DFT results

## Ta2NbRu2Cu in P4mm, (110) surface, 8.5 Å film
DFT (LDA) results
density of states within about 0.2 eV of the Fermi level: 0.685 states/eV per atom

## rhombohedral CsAlC2O6 in R-3, neutral native aluminum interstitial, supercell size: 40 atoms
DFT-r2SCAN results
net spin moment of the cell: 1 μB
largest spin moment on one atom: 0.391 μB

## monoclinic germanium(IV) oxide in C2/m
DFT-HSE06 results
lattice constant a: 13.63 Å
lattice constant b: 2.861 Å
lattice constant c: 4.503 Å
density: 5.940 g/cm³
mean distance to the nearest neighbour: 1.881 Å
β of the conventional cell: 92.48 °
experimental value: GeO2 (amorphous): density 3.63 g/cm³ (290 K)

## orthorhombic ordered CdS0.6Te0.4 in Imm2, (100) slab, 8.6 Å slab
DFT-PBEsol results
ionization energy: 5.69 eV

## orthorhombic Cs2MgPb in Cmcm, neutral helium interstitial, 32-site supercell, all Δμ = 0 relative to the elemental phases
DFT-r2SCAN results
defect formation energy: 0.49 eV

## tetragonal MnFe4Ni5 in P4/m, (110) slab, 7.8 Å slab
DFT-PBEsol results
net moment: 1.74 μB/atom

## MgOsO4, slab model of the (010) surface, thickness ≈ 13 Å, indexed as {110} in the underlying tetragonal cell, Se substituted for the outermost O
DFT-PBEsol results
net moment: 0.12 μB/atom

## cubic Au3In4 in I-43d, neutral gold on the indium site, 28-atom supercell, Au-rich conditions
vdW-DF-C09 results
remark: doubtful: it includes the strain energy of another functional's geometry
defect formation energy: 0.21 eV

## orthorhombic SrCaSe2S2 in Pnc2
DFT-r2SCAN results
mean distance from S to its nearest neighbour: 2.257 Å

## WRu2Zn in P4/mmm
optB88-vdW results
density of states within about 0.2 eV of the Fermi level: 0.541 states/eV per atom
mean Fermi velocity: 3.818 10⁵ m/s

## hexagonal Mn5Ir in P-62m, (10-10) slab, 11.3 Å slab
DFT (LDA) results
calculated band gap: 0.00 eV

## Zr2ScRhCu2Al3 in Amm2
MACE-MPA-0 (machine-learned potential) results
shear modulus (Hill average): 47.18 GPa
Young's modulus (Hill average): 122.7 GPa
highest zone-centre vibration of the computed cell: 296.7 cm⁻¹
Poisson's ratio (Hill average): 0.300
longitudinal speed of sound in a polycrystal: 5.343 km/s
transverse speed of sound in a polycrystal: 2.855 km/s